First-principles data

compound	symmetry	case	method	remark	result
G-phase Zr6Co16Ge7	-	neutral Co vacancy (V(Co)), 32f (0.12, 0.12, 0.12), under cobalt-rich growth conditions	r2SCAN	-	ΔEf without atomic relaxation 1.16 eV; total moment difference (final − initial) 1.4 μB
LiEr3Hg2	Cmmm	neutral Hg vacancy (V(Hg)), Hg-rich growth conditions	r2SCAN	-	ΔEf without atomic relaxation 2.26 eV
bismuth copper oxytelluride	P4/nmm	neutral Cu vacancy (V(Cu)), Cu-rich growth conditions	r2SCAN	-	ΔEf without atomic relaxation -0.16 eV
Ba3SiI2	Fddd	neutral Si vacancy (V(Si)), Si-rich growth conditions	r²SCAN+rVV10	-	ΔEf without atomic relaxation 1.67 eV; total moment difference (final − initial) 0.0 μB
ScCuSi	P-62m	neutral Si vacancy (V(Si)), under Si-rich growth conditions, 1a site at x = 0, y = 0, z = 0	r2SCAN	-	ΔEf without atomic relaxation 2.85 eV; total moment difference (final − initial) 0.0 μB
luberoite (Pt5Se4)	-	neutral Se vacancy (V(Se)), Wyckoff 4e, x = 0.49, y = 0.54, z = 0.36, selenium-rich growth conditions	r2SCAN	-	ΔEf without atomic relaxation 2.77 eV; total moment difference (final − initial) 0.0 μB
A15 Mo3Al	Pm-3n	neutral Al vacancy (V(Al)), Al-rich growth conditions	r2SCAN	-	ΔEf without atomic relaxation 4.05 eV; total moment difference (final − initial) 0.0 μB
stannite-type copper manganese tin selenide	-	neutral Mn vacancy (V(Mn)), Mn-rich growth conditions	r2SCAN	-	ΔEf without atomic relaxation 2.26 eV
AgZn2AlSe4	I-42m	neutral Zn vacancy (V(Zn)), Zn-rich growth conditions	r2SCAN	-	ΔEf without atomic relaxation 3.50 eV
ordered AgBSe0.5S1.5	C2	neutral Se vacancy (V(Se)), Se-rich growth conditions	r2SCAN	ends as Ag on Se's site beside a vacancy of Ag	ΔEf without atomic relaxation 3.97 eV; total moment difference (final − initial) 0.0 μB
Cu3InO6	Cmmm	neutral In vacancy (V(In)), In-rich growth conditions	r2SCAN	-	ΔEf without atomic relaxation 9.15 eV
SrBi6O4(PO4)4	P-1	neutral Bi vacancy (V(Bi)), Wyckoff position 2i (0.19, 0.7, 0.67), Bi-rich limit	r2SCAN	-	ΔEf without atomic relaxation 9.16 eV; total moment difference (final − initial) 1 μB